Calculated properties

Compound, Symmetry, System, expt., Functional, Remark, net spin moment [μB per atom]
cubic IrCoMo₆, "Pm3̄, No. 200", -, -, PBE, -, 0.24
hexagonal Ga₂InMn₉, "P6̄2m, No. 189", -, -, PBEsol, doubtful, 0.34
hexagonal Sn₁₁GaMn₁₂Zr₂, "P6̄m2, No. 187", -, -, PBE, -, 0.99
rhombohedral FeNi₃, "R3̄m, No. 166", +3% isotropic strain within the (0001) plane, "unstrained FeNi3 (Cu3Au type, Pm-3m): saturation moment per atom = 1.2 μB (0 K, ordered state)", PBEsol, -, 1.11
orthorhombic NiPtFe₂, "Pmmm, No. 47", -, -, PBEsol, -, 1.61
vacancy-ordered double perovskite caesium hexachloromolybdate(IV), -, -, -, r2SCAN, -, 0.22
hexagonal TaFeP₂I₂, "P6̄m2, No. 187", -, -, LDA, -, 0.19
tetragonal FeCrB₂, "I4₁md, No. 109", "[110] axis strained by +2%, remaining dimensions unchanged", -, PBE, -, 0.49
tetragonal Mn₂CdSiO₅, "P4/nmm, No. 129", -, -, PBE+U, -, 0.00
orthorhombic Mn₃Nb₂TaB₃, "Pmma, No. 51", -, -, PBE, -, 0.01
orthorhombic Ni₂Co₅Fe₇, "Cmmm, No. 65", -, -, PBE, -, 2.11
cubic OsPbBa₂O₆, "Fm3̄m, No. 225", under 3 GPa pressure, -, LDA, -, 0.18